Calculations on tetragonal intermetallic YIr<sub>2</sub>Ga<sub>2</sub> (space group I4/mmm, No. 139) with r2SCAN yield an interband ε<sub>2</sub> at 3 eV of 11 and an interband ε<sub>2</sub> at 5 eV of 8.2.